DFT results

Task: estimate the HSE06 result for Sc₂C₃N₆ (space group R3̄c, No. 167).
Answer: ΔH_f -0.78 eV per atom

Q: What does HSE06 give for SnCaRb₂O₄ (space group I4̄, No. 82)?
A: The ΔH_f is -1.89 eV per atom.

Q: What does optB86b-vdW give for CsLiAl4Sb2Te4 (space group P1)?
A: The ΔH_f is -0.56 eV per atom.

Q: What does PBEsol give for NbHfN₂ (space group R3̄m, No. 166)?
A: The ΔH_f is -1.55 eV per atom.

Q: What does r2SCANh give for CaZn15S16 (space group Pm)?
A: The ΔH_f is -1.08 eV per atom.

Q: What does r2SCAN+rVV10 give for SnCN₂ (space group Cm, No. 8)?
A: The ΔH_f is 0.19 eV per atom.

Q: What does HSE06 give for Ga₅Be₂P₅Se₂ (space group Imm2, No. 44)?
A: The ΔH_f is -0.61 eV per atom.

Task: estimate the HSE06+D3 result for InTe (space group C2/m).
Answer: ΔH_f -0.37 eV per atom
In the lab, InTe (I4/mcm) shows a formation enthalpy of -17.2 kcal/mol, or -0.373 eV/atom (298 K).

Q: What does r2SCAN+D4 give for Si₈Sb₃As₈ (space group P3̄, No. 147)?
A: The ΔH_f is -0.07 eV per atom.

Q: What does OFR2 give for MoTiN₂ (space group Pmm2, No. 25)?
A: The ΔH_f is -1.27 eV per atom.

Q: What does r²SCAN give for RaHo2Th(OH)12 (space group P-6)?
A: The ΔH_f is -2.02 eV per atom.

Task: estimate the r²SCAN result for Ta2Ga2C (space group P63/mmc).
Answer: ΔH_f -0.46 eV per atom

Task: estimate the r2SCAN+U result for TaTi₅AlMnO₁₆ (space group Cmm2, No. 35).
Answer: ΔH_f -3.10 eV per atom

Task: estimate the r²SCAN result for ZrAs2 (space group P4/nmm).
Answer: ΔH_f -0.93 eV per atom

Q: What does r2SCAN+rVV10 give for Ga₃Al₂O₁₀As (space group R3̄, No. 148)?
A: The ΔH_f is -2.29 eV per atom.

Task: estimate the r²SCAN result for TaReC (space group P4/nmm).
Answer: ΔH_f -0.50 eV per atom

Task: estimate the r2SCAN+U result for WTiO₄ (space group Cmmm, No. 65).
Answer: ΔH_f -2.62 eV per atom

Task: estimate the r2SCAN+U result for Mg10Ni3O16 (space group C2/m).
Answer: ΔH_f -2.37 eV per atom

Task: estimate the PBEsol result for Ta₂SbO₆F₃ (space group I222, No. 23).
Answer: ΔH_f -2.54 eV per atom

Task: estimate the r2SCAN+rVV10 result for LiAl5As4S2 (space group Pmc21).
Answer: ΔH_f -0.87 eV per atom

Q: What does r2SCAN+rVV10 give for Zn₂CdMg₂Te₅ (space group I4̄m2, No. 119)?
A: The ΔH_f is -0.71 eV per atom.

Task: estimate the r²SCAN result for Ni₁₆Mo₂Ta₄Ge₇ (space group I4/mmm, No. 139).
Answer: ΔH_f -0.30 eV per atom

Task: estimate the r²SCAN result for PtRu₂ (space group R3̄m, No. 166).
Answer: ΔH_f 0.00 eV per atom

Q: What does r2SCAN+rVV10 give for HfCs₂I₄Br₂ (space group Imm2, No. 44)?
A: The ΔH_f is -1.60 eV per atom.